Calculated properties

Q: What does r2SCAN meta-GGA give for a technetium atom occupying a gallium lattice site in gallium monoarsenide (spin state with total moment 1 μB for defect charge +1 and 0 μB for defect charge 0) (remark: such values missed their lab check)?
A: The ΔE_rel at q = +1, initial geometry q = 0 is 0.06 eV, the electron–phonon coupling strength (Huang–Rhys factor) in charge state +1, from the geometry of charge state 0 is 2.7, the 1D effective phonon energy ħΩ, charge +1, +1/0 CCD is 20 meV, the ΔE_rel at q = 0, initial geometry q = +1 is 0.06 eV, the electron–phonon coupling strength (Huang–Rhys factor) in charge state 0, from the geometry of charge state +1 is 2.7 and the 1D effective phonon energy ħΩ, charge 0, +1/0 CCD is 21 meV.

Task: estimate the HISS result for Sc on Hf's site next to a vacancy of O in monoclinic HfO2 (P21/c) (on the O site with 3 Hf neighbours at a mean 2.08 Å, net spin 1 μB at charge 0 and 0 μB at charge -1, in a metastable form at charge -1) (remark: such values missed their lab check).
Answer: ΔE_rel at q = 0, initial geometry q = -1 1.08 eV, electron–phonon coupling strength (Huang–Rhys factor) in charge state 0, from the geometry of charge state -1 30, 1D effective phonon energy ħΩ, charge 0, 0/-1 CCD 30 meV, ΔE_rel at q = -1, initial geometry q = 0 1.00 eV, electron–phonon coupling strength (Huang–Rhys factor) in charge state -1, from the geometry of charge state 0 28 and 1D effective phonon energy ħΩ, charge -1, 0/-1 CCD 29 meV

Task: estimate the r2SCAN meta-GGA result for Hf on Ga's site next to a vacancy of Ga in β-Ga2O3 (C2/m) (on the Ga site with 4 O neighbours at a mean 1.84 Å and the Ga site with 4 O neighbours at a mean 1.84 Å, net spin 1 μB at charge -1 and 0 μB at charge -2, in a metastable form at charge -2) (remark: it has rearranged away from the named sites; one charge is never the lowest (negative U); such values missed their lab check).
Answer: ΔE_rel at q = -1, initial geometry q = -2 0.70 eV, electron–phonon coupling strength (Huang–Rhys factor) in charge state -1, from the geometry of charge state -2 17, 1D effective phonon energy ħΩ, charge -1, -1/-2 CCD 30 meV, ΔE_rel at q = -2, initial geometry q = -1 1.20 eV, electron–phonon coupling strength (Huang–Rhys factor) in charge state -2, from the geometry of charge state -1 29 and 1D effective phonon energy ħΩ, charge -2, -1/-2 CCD 36 meV

Q: What does HSE06 hybrid DFT give for B on Mg's site in MgO (Fm-3m) (net spin 0 μB at charge +1 and 1 μB at charge 0) (remark: such values missed their lab check)?
A: The ΔE_rel at q = +1, initial geometry q = 0 is 1.99 eV, the electron–phonon coupling strength (Huang–Rhys factor) in charge state +1, from the geometry of charge state 0 is 25, the 1D effective phonon energy ħΩ, charge +1, +1/0 CCD is 79 meV, the 1D effective phonon energy ħΩ, charge 0, +1/0 CCD is 77 meV and the emission FWHM at 0 K for hole capture in charge state 0 is 0.90 eV.

Q: What does HISS give for an indium-vacancy complex in germanium (spin state with total moment 1 μB for defect charge 0 and 0 μB for defect charge -1) (remark: it has rearranged away from the named sites; the spin is unsure; such values missed their lab check)?
A: The ΔE_rel at q = 0, initial geometry q = -1 is 0.03 eV, the electron–phonon coupling strength (Huang–Rhys factor) in charge state 0, from the geometry of charge state -1 is 1.7, the 1D effective phonon energy ħΩ, charge 0, 0/-1 CCD is 17 meV, the ΔE_rel at q = -1, initial geometry q = 0 is 0.03 eV, the electron–phonon coupling strength (Huang–Rhys factor) in charge state -1, from the geometry of charge state 0 is 1.7 and the 1D effective phonon energy ħΩ, charge -1, 0/-1 CCD is 17 meV.

Task: estimate the DD-r2SCAN result for a titanium-site vacancy in anatase (titanium(IV) oxide) (total spin moment of 0 μB in the -2 charge state and 1 μB in the -3 charge state, with a metastable structure in the -2 charge state) (remark: one charge is never the lowest (negative U); a lower electronic state was found; such values missed their lab check).
Answer: ΔE_rel at q = -2, initial geometry q = -3 2.32 eV

Q: What does HISS give for a carbon interstitial defect in monoclinic zirconium(IV) oxide (P2_1/c) (total spin moment of 1 μB in the -1 charge state and 0 μB in the -2 charge state, with a metastable structure in the -2 charge state) (remark: one charge is never the lowest (negative U); such values missed their lab check)?
A: The ΔE_rel at q = -1, initial geometry q = -2 is 1.26 eV, the electron–phonon coupling strength (Huang–Rhys factor) in charge state -1, from the geometry of charge state -2 is 27, the 1D effective phonon energy ħΩ, charge -1, -1/-2 CCD is 41 meV, the ΔE_rel at q = -2, initial geometry q = -1 is 1.27 eV, the electron–phonon coupling strength (Huang–Rhys factor) in charge state -2, from the geometry of charge state -1 is 26 and the 1D effective phonon energy ħΩ, charge -2, -1/-2 CCD is 45 meV.

Task: estimate the HISS result for Bi on Si's site next to interstitial C in diamond cubic Si (Fd-3m) (net spin 0 μB at charge +1 and 1 μB at charge 0, in a metastable form at charge 0) (remark: such values missed their lab check).
Answer: ΔE_rel at q = +1, initial geometry q = 0 0.17 eV, electron–phonon coupling strength (Huang–Rhys factor) in charge state +1, from the geometry of charge state 0 7.2, 1D effective phonon energy ħΩ, charge +1, +1/0 CCD 23 meV, ΔE_rel at q = 0, initial geometry q = +1 0.11 eV, electron–phonon coupling strength (Huang–Rhys factor) in charge state 0, from the geometry of charge state +1 4.9 and 1D effective phonon energy ħΩ, charge 0, +1/0 CCD 23 meV

Q: What does HISS give for a silver interstitial defect in α-aluminum(III) oxide (R-3c) (total spin moment of 1 μB in the 0 charge state and 0 μB in the -1 charge state, with a metastable structure in the 0 charge state) (remark: one charge is never the lowest (negative U); such values missed their lab check)?
A: The ΔE_rel at q = 0, initial geometry q = -1 is 2.01 eV, the electron–phonon coupling strength (Huang–Rhys factor) in charge state 0, from the geometry of charge state -1 is 59, the 1D effective phonon energy ħΩ, charge 0, 0/-1 CCD is 29 meV, the ΔE_rel at q = -1, initial geometry q = 0 is 2.00 eV, the electron–phonon coupling strength (Huang–Rhys factor) in charge state -1, from the geometry of charge state 0 is 39 and the 1D effective phonon energy ħΩ, charge -1, 0/-1 CCD is 45 meV.

Task: estimate the HSE06 hybrid DFT result for a hydrogen interstitial defect next to an indium atom occupying a zinc lattice site in zinc monoxide (total spin moment of 1 μB in the +1 charge state and 0 μB in the 0 charge state, with a metastable structure in the +1 charge state) (remark: one charge is never the lowest (negative U); the pair isn't bound at some charges; such values missed their lab check).
Answer: ΔE_rel at q = +1, initial geometry q = 0 0.83 eV, electron–phonon coupling strength (Huang–Rhys factor) in charge state +1, from the geometry of charge state 0 25, 1D effective phonon energy ħΩ, charge +1, +1/0 CCD 28 meV, ΔE_rel at q = 0, initial geometry q = +1 1.07 eV, electron–phonon coupling strength (Huang–Rhys factor) in charge state 0, from the geometry of charge state +1 26 and 1D effective phonon energy ħΩ, charge 0, +1/0 CCD 37 meV

Task: estimate the HSE06 hybrid DFT result for a bismuth atom occupying a silicon lattice site in orthorhombic disilicon dinitride oxide (Cmc2_1) (total spin moment of 1 μB in the -2 charge state and 0 μB in the -3 charge state, with a metastable structure in the -2 charge state) (remark: it has rearranged away from the named sites; one charge is never the lowest (negative U); the same atoms are lower as another defect; such values missed their lab check).
Answer: ΔE_rel at q = -2, initial geometry q = -3 1.05 eV and ΔE_rel at q = -3, initial geometry q = -2 1.97 eV

Task: estimate the HSE06 hybrid DFT result for an oxygen-site vacancy next to a lanthanum atom occupying a zirconium lattice site in ordered Hf0.5Zr0.5O2 (Pc) (O site, 1 Hf + 2 Zr neighbours at a mean 2.11 Å, net moment 1 μB at charge -2 and 0 μB at charge -3) (remark: one charge is never the lowest (negative U); such values missed their lab check).
Answer: ΔE_rel at q = -2, initial geometry q = -3 0.81 eV, electron–phonon coupling strength (Huang–Rhys factor) in charge state -2, from the geometry of charge state -3 26, 1D effective phonon energy ħΩ, charge -2, -2/-3 CCD 24 meV, ΔE_rel at q = -3, initial geometry q = -2 0.73 eV, electron–phonon coupling strength (Huang–Rhys factor) in charge state -3, from the geometry of charge state -2 22 and 1D effective phonon energy ħΩ, charge -3, -2/-3 CCD 24 meV